Computed values

Task: estimate the GGA-PBEsol result for Al2BAs3 in Imm2 (+0.75% shear strain between [001] and [100]).
Answer: ⟨dNN⟩ 2.213 Å, d_min(As–first shell) 2.082 Å and distance from As to its farthest first-shell neighbor 2.464 Å